Computed values

We ran scalar-relativistic r2SCAN on the F–Pb pair (neutral atoms, isolated) (spin treatment: unrestricted, state: lowest found) (remark: spin-contaminated, so the true ground state's may differ) and found that its net number of unpaired spins at a separation of 0.35 Å is 1.
We ran HSE06 on r2SCAN geometries on an O atom (bonded to 2 In and 1 Ga; 2.70 Å from the defect) at interstitial H (charge -1; as H on metal; nearest metals Ga at 1.6 Å, Ga at 2.1 Å, Ga at 3.1 Å, In at 3.2 Å and In at 3.2 Å) in amorphous InGaZnO_x (In/Ga/Zn molar ratio 3/1/1) (remark: such values missed their lab check; a learned potential made the glass; usually not the lowest form at this charge) and found that its ¹⁷O quadrupolar coupling constant C_Q is 5.07 MHz.
We ran transition-state theory on ωB97M-V//r2SCAN+rVV10 on the reaction O-H* + HfCl4 → O-HfCl3* + HCl on amorphous Al₂O₃ film surface with an areal OH density of 7.2/nm² (lateral cell area 1.11 nm², under 10 Pa of gas) (remark: not checked against measurements; one patch of a glass that a learned potential made; other bonds change too; the slab has a lower form) and found that its activation energy from the local Arrhenius slope for gaseous product desorption at 250 °C is 0.18 eV and its log10 of the first-order rate constant for desorption of the gaseous product in s⁻¹ at 250 °C is 12.8.
When the gas-phase dissociative ionization e⁻ + AlH3(NHMe2) → AlH3 + HNMe2⁺ + 2 e⁻ is calculated with CCSD(T)//ωB97X-D3(BJ) (remark: not checked against measurements), the 0 K thermochemical limit for the reaction is 9.68 eV.
When an In atom (bonded to 5 O; 2.89 Å from the defect) at interstitial H (charge +1; as a hydroxyl; nearest metals Zn at 2.5 Å, Ga at 2.5 Å, In at 2.6 Å, Zn at 2.6 Å and In at 2.9 Å) in amorphous InGaZnO4 is calculated with HSE06 on r2SCAN geometries (remark: such values missed their lab check, which had only other elements; a learned potential made the glass; includes a lasting rearrangement of the glass), the ¹¹⁵In quadrupole coupling C_Q (eQV_zz/h) is -143 MHz.
We ran DD-PBE0 on V_O containing one H in a-Ga₂O₃ (remark: a learned potential made the glass; not checked against measurements) and found that its site-to-site standard deviation of the minimum single-hop barrier from metal-bound H to a hydroxyl, q = +1 is 0.35 eV and its σ of the lowest single-hop E_m over sites (H transfer from metal to metal, charge +1) is 0.60 eV.
When the reaction SiH* → H* + Si* on Si-terminated TiSi(210) (axes b < c < a) is calculated with RPBE//rev-vdW-DF2, the forward activation barrier from the adsorbed reactant is 0.32 eV.
When a system of two uncharged Al atoms in free space (lowest state identified, atoms colliding head-on, vs. initial relative kinetic energy) is calculated with scalar-relativistic ωB97M-V (remark: not checked against measurements), the distance of closest approach r_0 at E = 1 eV is 1.892 angstrom, the distance of closest approach r_0 at E = 3 eV is 1.743 angstrom, the distance of closest approach r_0 at E = 10 eV is 1.472 angstrom, the distance of closest approach r_0 at E = 30 eV is 1.135 angstrom, the distance of closest approach r_0 at E = 100 eV is 0.813 angstrom and the distance of closest approach r_0 at E = 300 eV is 0.594 angstrom.